Calculated properties

corundum (aluminum oxide), Mg interstitial defect (Mgᵢ), in the growth that favours it most, with chemical potentials relative to the elements of -0.73 eV for Mg | r2SCAN with HSE06 band edges (remark: a lower state may be missing; not checked against measurements) | E_f(q = +2, E_F = E_VBM) -5.13 eV | formation energy ΔE_f with the Fermi level at the center of the bandgap 2.98 eV
amorphous InGaZnO4, O atom (bonded to 2 In and 1 Ga; 3.85 Å from the defect) at an O vacancy (charge +2; the missing O was bonded to 3 In and 1 Ga; nearest metals In at 2.1 Å, Ga at 2.3 Å, In at 2.5 Å, In at 3.0 Å and Ga at 3.3 Å) | HSE06 on r2SCAN geometries (remark: such values missed their lab check; a learned potential made the glass; includes a lasting rearrangement of the glass) | nuclear quadrupole coupling constant C_Q of ¹⁷O 4.20 MHz
dissociative ionization of gas-phase ReOF₅ by electron impact to give ReOF₄⁺ + F + 2e⁻ | PBE0-D3(BJ)//ωB97X-D3(BJ) (remark: not checked against measurements) | thermochemical reaction threshold ΔE(0 K) 13.14 eV
thermal atomic layer deposition of NiSi on the Ni/Si-terminated (111) surface of NiSi by sequential exposure to Ni(acac)2 and SiH₃Cl, doses: 10 Pa for 2 s then 100 Pa for 10 s, with 5 s purges, acac: acetylacetonate | a mean-field microkinetic model on optB88-vdW//rev-vdW-DF2 (worse than guessing on published processes) (remark: this model missed its lab check; growth from the precursor alone may be false; the model has no sink for the precursor's carbon, so any that stays limits growth; some by-products' volatility is assumed; saturation is unsure, as dense layers rebuild the surface; no growth of NiSi, with solid C favoured; that may be false, as this functional puts deposition too far uphill; not yet steady) | net number of Ni atoms deposited per unit area per cycle at 200 °C 0.00 atoms/nm² | net number of Si atoms deposited per unit area per cycle at 200 °C 0.024 atoms/nm² | net number of Ni atoms deposited per unit area per cycle at 300 °C 0.00 atoms/nm² | net number of Si atoms deposited per unit area per cycle at 300 °C 0.00 atoms/nm²
bare AlN(10-10), band of the antisymmetric Al-N stretch of N bonded to two Al and Mo (mixed with the skeletal bend at Mo bonded to Cl, N and two O; one mode per cell) at the reacting site after the step MoO2Cl2 → MoO2Cl* + Cl*, 0.9 nm² cell | PBEsol (remark: the product may have lower forms) | bond length averaged over the stretching bonds 1.894 Å
gas-phase dissociation MgH(tBu)⁻ → Mg(tBu)⁻ + H | ωB97M-V//ωB97X-D3(BJ) (remark: not checked against measurements) | D(0 K) 2.07 eV
the reaction CH3Cl* → CH3* + Cl* on Si-terminated C49-TiSi2(021) (axes a < c < b) | rev-vdW-DF2 (remark: not checked against measurements) | ΔE_r (each adsorbed species calculated separately) -2.31 eV
cleavage of the BCl₂–O bond in gas-phase BOCl₂ | B2GP-PLYP-D3(BJ)//ωB97X-D3(BJ) (remark: not checked against measurements) | bond dissociation energy at 0 K 5.70 eV
zinc-blende aluminum arsenide, O-on-As substitution (O_As), charge -1, O relaxed off the site | HSE06 | smallest eigenvalue of the on-site force-constant matrix of O 4.4 eV/Å² | on-site force constant of O along the intermediate principal axis 8.7 eV/Å² | on-site spring constant k_max of oxygen in the direction of greatest stiffness 17.2 eV/Å²
F adatom on fcc Cu(111), one per surface cell, 89 Å² surface cell | PBEsol + Boltzmann transport (remark: the same calculation in r2SCAN missed its lab check) | drift-momentum loss fraction 1 − p on electron scattering (specular = 0) 0.312 | surface-scattering contribution to the resistivity–thickness product per surface, thick-film limit 3.60 μΩ cm nm | cross section for diffuse scattering per defect 9.9 Å² | Δ(ρt) relative to the clean surface, per defect per nm² 1.14 μΩ cm nm
antipolar Pbca phase of HfO₂ with Ca substituted on 3.12% of the cation sites and 1.56% of the O sites vacant for charge compensation, clamped to the polar phase's (111) plane at -1% biaxial strain, in its own lowest orientation, one quasi-random Hf31CaO63 cell | LDA (remark: not checked against measurements) | shortest pseudocubic lattice parameter 4.944 Å | intermediate-length cell edge in the pseudocubic setting 5.005 Å | pseudocubic long-axis length 5.167 Å
elementary step BF(ads) + H(ads) → HF(ads) + B(ads) on W(110) | r2SCAN+rVV10//rev-vdW-DF2 (remark: the same calculation in rev-vdW-DF2 missed its lab check; only an estimate, as no saddle converged) | ΔE‡ from the separately adsorbed reactants 2.66 eV
fluorinated β-Ga₂O₃(010) with 11.6 F/nm², ligand transfer F* + Zn(C2H5)2 → C2H5* + ZnF(C2H5), which hands C2H5 to a top Ga atom (originally bonded to 3 F and 2 O), 1.37 nm² cell | HSE06-D3(BJ)//r2SCAN+rVV10 (remark: not checked against measurements; its electronic state is in doubt; the surface is metastable, as it has a lower form) | pre-reaction adsorption energy, negative for a bound state -0.74 eV
rock-salt magnesium oxide, Au-on-Mg substitution (Au_Mg), charge +1, 2 unpaired electrons, no free-carrier scattering, 1e20 defects/cm³ | HSE06 (partly with r2SCAN force constants) + T-matrix and Boltzmann transport (remark: the same calculation in r2SCAN missed its lab check on dopants that give free carriers; the defect's scattering is probably a little low; leaves out scattering by the defect's spin or reorientation) | κ_L at 200 K 50.4 W m-1 K-1 | κ_L at 400 K 29.4 W m-1 K-1 | κ_L at 600 K 19.9 W m-1 K-1
pristine Mo(110), Cl atom (bonded to Ta, and to Mo of the surface; one of 2 alike) of intact adsorbed TaCl5, coverage 0.89 per nm² | PBEsol ΔSCF on r2SCAN+rVV10 geometries (remark: its lab check passed, but had no case like this; at best metastable, as a reacted form is lower) | Cl 2p3/2 binding energy (referenced to the Fermi level, calibrated to one measured line) 198.93 eV
tungsten(VI) oxide (P2₁/c, No. 14), Cl-on-O substitution (Cl_O), on the 4e site with 2 W neighbours at a mean 1.97 Å, with the pure elements as reservoirs | r2SCAN with HSE06 band edges (remark: not converged with the cell's size; not checked against measurements) | formation energy ΔE_f with the Fermi level at the center of the bandgap 1.03 eV | equilibrium charge state for a mid-gap Fermi level 1 e